| crystal | symmetry | theory | formation energy [eV atom⁻¹] |
|---|---|---|---|
| Rh₆NiMg₄As₆ | Im-3m, No. 229 | DFT (r2SCAN) | -0.64 |
| trüstedtite (trinickel tetraselenide) | - | DFT (r2SCAN) | -0.37 |
| Re₂C | P6₃/mmc, No. 194 | DFT (r2SCAN) | -0.09 |
| TcTiZr₃HfSe₁₂ | P1, No. 1 | r2SCAN+rVV10 | -1.30 |
| Tl4TiS4 | P-43m | r2SCAN+rVV10 | -0.74 |
| Ir₂Mo | P2₁/m, No. 11 | DFT (r2SCAN) | -0.36 |
| Ge₂AsTe₃ | Immm, No. 71 | r2SCAN+rVV10 | 0.06 |
| Rh₂BaSiAs | Cmcm, No. 63 | DFT (r2SCAN) | -0.94 |